Computed values

MACE-MPA-0 (machine-learned potential) predicts that AlScBa2O5 (Imma) has a polycrystalline shear modulus in the Voigt-Reuss-Hill approximation of 63.41 GPa, a Young's modulus E in the Hill approximation of 158.7 GPa, a VRH Poisson's ratio of 0.252, a polycrystalline longitudinal elastic wave velocity vl of 6.112 km/s, an isotropic aggregate VS of 3.522 km/s and a Debye temperature from elastic constants of 468.0 K. GFN1-xTB (tight binding) gives In4SbP3 (Pm-3m) a polycrystalline shear modulus in the Voigt-Reuss-Hill approximation of 42.39 GPa, a Young's modulus E in the Hill approximation of 112.5 GPa, a C11 of 295.8 GPa, a C12 of 15.41 GPa, a C44 of 13.23 GPa and a VRH Poisson's ratio of 0.328. PET-OMat-S (machine-learned potential) gives Ag2IrTi (P4/mmm) a polycrystalline shear modulus in the Voigt-Reuss-Hill approximation of 49.67 GPa, a Young's modulus E in the Hill approximation of 134.0 GPa, a C11 of 211.3 GPa, a C12 of 166.8 GPa, a C13 of 104.3 GPa and a C33 of 183.2 GPa. DFT-PBEsol predicts that ordered Sr1.5Ca0.5Rh3Mg (R3m) has a polycrystalline shear modulus in the Voigt-Reuss-Hill approximation of 29.74 GPa, a Young's modulus E in the Hill approximation of 80.47 GPa, a largest normal-mode wavenumber at the simulation cell's Brillouin-zone center of 322.4 cm-1, an enthalpy of mixing ΔH_mix from the R-3m end members Ca2Rh3Mg and Sr2Rh3Mg of 4.319 meV per atom, a VRH Poisson's ratio of 0.353 and a polycrystalline longitudinal elastic wave velocity vl of 4.327 km/s. PET-OMat-S (machine-learned potential) gives NiWB (Cmcm) a polycrystalline shear modulus in the Voigt-Reuss-Hill approximation of 146.2 GPa, a Young's modulus E in the Hill approximation of 373.7 GPa, a VRH Poisson's ratio of 0.278, a polycrystalline longitudinal elastic wave velocity vl of 5.998 km/s, an isotropic aggregate VS of 3.326 km/s and a Debye temperature from elastic constants of 502.0 K. PET-OMat-S (machine-learned potential) gives ordered Cd0.5Hg0.5Se0.25Te0.75 (Pmm2) a polycrystalline shear modulus in the Voigt-Reuss-Hill approximation of 13.55 GPa, a Young's modulus E in the Hill approximation of 36.06 GPa, a VRH Poisson's ratio of 0.331, a polycrystalline longitudinal elastic wave velocity vl of 2.880 km/s, an isotropic aggregate VS of 1.450 km/s and a Debye temperature from elastic constants of 147.9 K. DFT (r2SCAN) gives RhFeF6 (R-3) a polycrystalline shear modulus in the Voigt-Reuss-Hill approximation of 37.12 GPa, a Young's modulus E in the Hill approximation of 85.58 GPa, a C11 of 78.30 GPa, a C12 of -4.64 GPa, a C13 of 38.27 GPa and a C33 of 107.8 GPa. MACE-MPA-0 (machine-learned potential) predicts that TiHfBS (R3m) has a polycrystalline shear modulus in the Voigt-Reuss-Hill approximation of 88.45 GPa, a Young's modulus E in the Hill approximation of 220.7 GPa, a C11 of 259.8 GPa, a C12 of 84.80 GPa, a C13 of 86.09 GPa and a C33 of 278.0 GPa. PET-OMat-S (machine-learned potential) predicts that ordered MoSn1.5Si0.5 (Fmm2) has a polycrystalline shear modulus in the Voigt-Reuss-Hill approximation of 72.68 GPa, a Young's modulus E in the Hill approximation of 183.1 GPa, a VRH Poisson's ratio of 0.259, a polycrystalline longitudinal elastic wave velocity vl of 5.253 km/s, an isotropic aggregate VS of 2.995 km/s and a Debye temperature from elastic constants of 367.1 K. PET-MAD-S 1.6 (machine-learned potential) predicts that MgCd2Zn3S6 (P3m1) has a polycrystalline shear modulus in the Voigt-Reuss-Hill approximation of 22.59 GPa, a Young's modulus E in the Hill approximation of 60.74 GPa, a C11 of 94.17 GPa, a C12 of 50.07 GPa, a C13 of 44.90 GPa and a C33 of 120.3 GPa. SevenNet-0 (machine-learned potential) predicts that ZnB2GeO6 (R-3) has a polycrystalline shear modulus in the Voigt-Reuss-Hill approximation of 68.00 GPa, a Young's modulus E in the Hill approximation of 177.3 GPa, a C11 of 346.7 GPa, a C12 of 133.8 GPa, a C13 of 70.92 GPa and a C33 of 193.3 GPa. EAM (force field) gives CoW2Ta3 (P4/mmm) a polycrystalline shear modulus in the Voigt-Reuss-Hill approximation of 82.29 GPa, a Young's modulus E in the Hill approximation of 216.9 GPa, a C11 of 281.2 GPa, a C12 of 162.6 GPa, a C13 of 158.1 GPa and a C33 of 269.0 GPa.